Fe4CaRbAs4 (P4/mmm) by r2SCAN (remark: In frozen waves, with the same functional and other k-points, the mode nearest to the one at 94 cm⁻¹ lies at 105, so that frequency is doubtful) -> Δa/a_0 in percent at a ΔV/V_0 of 1% 0.25, Δc/c_0 in percent at a ΔV/V_0 of 1% 0.49